{"formula": "As on Ga's site near the interface of Al2O3 on As-terminated In0.5Ga0.5As(001)", "case": "2.2 Å into the In0.5Ga0.5As from interface 2, the lower As-terminated (001) face of In0.5Ga0.5As against Al2O3, at a site bonded to 4 As", "xc": "r2SCAN", "remark": "one site in one model; one charge is only metastable; includes a wider rearrangement of the stack; the same calculation in HSE06 missed its lab check", "thermodynamic charge transition level ε(+2/+1) referenced to the In0.5Ga0.5As valence band maximum [eV]": -0.02}